DFT results

crystal; symmetry; functional; conduction-band effective mass [m_0]
HgCdO2; C2/m; HSE06 with spin-orbit coupling where it matters, over all directions; 0.36